| compound | case | method | Seebeck coefficient with 10¹⁸ electrons per cm³ at 300 K by AMSET [μV/K] | peak power factor with electrons at 300 K by AMSET [μW/(cm K²)] | peak power factor with electrons at 300 K by AMSET along the best axis [μW/(cm K²)] | ratio of the best axis's peak power factor with electrons at 300 K by AMSET to the worst axis's at that doping | peak figure of merit with electrons at 300 K for an assumed lattice |
|---|---|---|---|---|---|---|---|
| alpha-zirconium nitride iodide | temperature: 300, bands: hse06, carriers: electrons, doping: 18 | AMSET without the carriers' screening of phonons (r2SCAN's bands fitted to HSE06's, without spin-orbit coupling) | -429 | 4.5 | 7.2 | 1000 | 0.13 |